| compound | space group | theory | remark | result |
|---|---|---|---|---|
| Fd-3m LuRh2(111) on P63/mmc Ru(0001) | - | r2SCAN+rVV10 | - | W_sep 4.92 J/m²; shortest distance across the interface 2.65 Å; contact potential difference Φ(LuRh2) − Φ(Ru) 0.0526 eV |
| SrP(10-10) [P-62m]/CaSe(100) [Fm-3m] heterointerface | - | r2SCAN+rVV10 with HSE06 band edges | - | valence band lineup (SrP measured from CaSe) 1.28 eV; conduction band lineup (SrP measured from CaSe) -0.426 eV |
| Sb2Te3(0001) [R-3m]/Sr3As4(010) [Fdd2] heterointerface | - | r2SCAN+rVV10 with HSE06 band edges | - | valence band lineup (Sb2Te3 measured from Sr3As4) 0.0926 eV; conduction band lineup (Sb2Te3 measured from Sr3As4) -0.826 eV |
| 1L-WS2 in contact with Cu(110) | - | r2SCAN+rVV10 with HSE06 band edges | this method failed a lab check: a barrier's change between two contacts, against spectra | E_c − E_F at the interface 0.563 eV; E_F − E_v at the interface 1.50 eV |
| FeCo6Ga3 | P21/m, No. 11 | r²SCAN | - | density 8.87 g/cm3; energy relative to competing phases 28 meV atom⁻¹; energy of cohesion 4.30 eV per atom; N(E_F) 0.27 per eV per atom |
| Ba2MgWO6(110) [Fm-3m]/MoSe2(0001) [P63/mmc], coincidence cell 2 | - | r2SCAN+rVV10 | - | W_sep 0.388 J/m²; shortest distance across the interface 2.93 Å; interfacial dipole shift -0.247 eV |
| P63/mmc TiSe(10-10) on P63/mmc LiO(10-12) | - | r2SCAN+rVV10 with HSE06 band edges | this method failed a lab check: a barrier's change between two metals on one substrate | E_c − E_F at the interface 1.48 eV; E_F − E_v at the interface 2.88 eV |
| Sc6N5 | C2/m, No. 12 | r²SCAN | - | energy released on reaction with solid Cu 0.32 eV per Cu atom; relative mass increase Δm/m_0 for the first Cu uptake step 18.7 % |
| Cu host with Os solute at T = 600 K | - | r²SCAN | - | free energy change per solute atom on segregation from the bulk to grain boundaries -0.164 eV; ΔE_seg (deepest site) -0.255 eV; lattice volume expansion per solute atom 3.76 Å3 |
| BaTe(100) [Fm-3m]/NaF(100) [Fm-3m] | - | r2SCAN+rVV10 | - | W_sep 0.313 J/m²; shortest distance across the interface 2.87 Å; interfacial dipole shift 1.10 eV |
| AuSn(10-10) [P63/mmc]/BAs(110) [F-43m] | - | r2SCAN+rVV10 | - | shortest distance across the interface 2.16 Å; interfacial dipole shift -0.763 eV |
| Sb2Te(0001) [P-3m1]/AlSb(110) [F-43m] | - | r2SCAN+rVV10 | this method failed a lab check: work of separation | W_sep 0.259 J/m² |
| YB2(10-11) [P6/mmm] contact on AlF3(01-12) [R-3c] | - | r2SCAN+rVV10 with HSE06 band edges | this method failed a lab check: a barrier's change between two metals on one substrate | E_c − E_F at the interface 2.21 eV; E_F − E_v at the interface 8.54 eV |
| ZnO(0001)A [P63mc]/ZrS2(0001) [P-3m1] heterointerface | - | r2SCAN+rVV10 with HSE06 band edges | - | valence band lineup (ZnO measured from ZrS2) -2.12 eV; conduction band lineup (ZnO measured from ZrS2) -1.27 eV |
| Co2MnSi(211) [Fm-3m]/InSbS3(001) [Pnma] | - | r2SCAN+rVV10 | this method failed a lab check: work of separation | W_sep 1.53 J/m² |
| Fm-3m Co(111) on Fm-3m TiC(100) | - | r2SCAN+rVV10 | - | W_sep 3.44 J/m²; shortest distance across the interface 2.07 Å; contact potential difference Φ(Co) − Φ(TiC) 0.399 eV |